First-principles data

Si at the bcc W Σ13 (431)[1̄11] symmetric tilt boundary, solute coverage of one atom per 1.02 nm² by DFT (r2SCAN) (remark: this method missed its lab check) => min E_seg vs. substitutional solute in bulk W (E_seg < 0: segregation favored) -1.21 eV
S at the coincidence interface of W(001) with TiN(001), one solute atom per 0.80 nm², matched at 8:9 surface cells, rotated by 45°, TiN strained by -0.2% and -0.2% by DFT (r2SCAN) (remark: not checked against measurements; an idealized interface, with no sites tried inside the TiN) => min E_seg vs. substitutional solute in bulk W (E_seg < 0: segregation favored) -4.03 eV